Simulation summary

Fe5AlS8 [F-43m, No. 216] by r²SCAN => D_calc 3.75 g cm⁻³, ΔE vs. competing phases 50 meV atom⁻¹, cohesive energy 4.24 eV/atom, DOS at EF 0.75 per eV per atom
GeNbCl5F3 [P-1, No. 2] by HSE => calculated band gap 2.91 eV